r2SCAN meta-GGA predicts that the (100) surface plane of SrCo₂GeP (No. 107) (5.7 Å film) has a DOS within ~0.2 eV of EF of 0.693 states/eV per atom.
rev-vdW-DF2 predicts that the (100) surface of LaZnAs2 (P4/nmm) (8.1 Å film) has a DOS within ~0.2 eV of EF of 0.191 states/eV per atom.
optB88-vdW gives the (100) surface plane of Ir₅Rh₄ (No. 139) (12.1 Å film) a DOS within ~0.2 eV of EF of 1.257 states/eV per atom.
r2SCAN meta-GGA gives Ti₃Mo₂Zn (No. 123) (remark: doubtful: the average over energy may be far from the value at the Fermi level itself, and can even change the other way) a DOS within ~0.2 eV of EF of 1.124 states/eV per atom.
r2SCAN meta-GGA gives the (10-10) surface plane of Cu₅In (No. 189) (15.9 Å film) a DOS within ~0.2 eV of EF of 0.321 states/eV per atom.
r2SCAN+SOC gives LaPt (No. 225) a DOS within ~0.2 eV of EF of 0.521 states/eV per atom and a mean magnitude of the group velocity on the Fermi surface of 7.014 10⁵ m/s.
r2SCAN meta-GGA predicts that the (11-20) surface of Rh4Co (R-3m) (6.6 Å film) has a DOS within ~0.2 eV of EF of 1.174 states/eV per atom, a DOS spin polarization near EF of -7.68 % and a maximum local spin moment of 2.251 Bohr magnetons.
HISS predicts that the (100) surface plane of SrLa₂Sn₂ (No. 127) (4.5 Å film) has a DOS within ~0.2 eV of EF of 0.857 states/eV per atom.
DFT-LDA gives a sheet of Ti₂SbTe₂ (No. 166) (1 layer) a DOS within ~0.2 eV of EF of 0.626 states/eV per atom.
HSE06 hybrid DFT predicts that ZrV₂Ru₃ (No. 123) has a DOS within ~0.2 eV of EF of 0.410 states/eV per atom.
r2SCAN meta-GGA gives ZrZn₂Sb (No. 119) a DOS within ~0.2 eV of EF of 0.358 states/eV per atom and a mean magnitude of the group velocity on the Fermi surface of 5.331 10⁵ m/s.
rev-vdW-DF2 gives tetragonal cesium superoxide a DOS within ~0.2 eV of EF of 2.277 states/eV per atom and a mean magnitude of the group velocity on the Fermi surface of 0.951 10⁵ m/s.